We ran HSE12s on Al₂LaSb [P4/mmm, tetragonal] and found that its calculated bandgap is 0.00 eV.
We ran vdW-DF3-opt1 on NaTe [P6₃/mmc, hexagonal] (on the lattice of NaSe) and found that its calculated bandgap is 0.18 eV.
When strontium selenate [I4₁/a, tetragonal] (-0.75% biaxial strain in the (001) plane) is calculated with DFT-r2SCAN, the calculated bandgap is 4.59 eV.
When Ba₂ClGaO₃ [P4/nmm, tetragonal] (on the lattice of Ba2InO3Cl) is calculated with AM05, the calculated bandgap is 1.42 eV.
When AsO₆SrV [P312, trigonal] is calculated with DFT-HSE06, the calculated bandgap is 3.18 eV.
We ran DFT (LDA) on Ba3CaTa2O9 [P-3m1] and found that its calculated bandgap is 3.30 eV.
When Pd₂PtZr [Cmcm, orthorhombic] is calculated with rSCAN, the calculated bandgap is 0.00 eV.
We ran DFT-r2SCAN on BaSr2Ca3As6 [R32] and found that its calculated bandgap is 0.15 eV.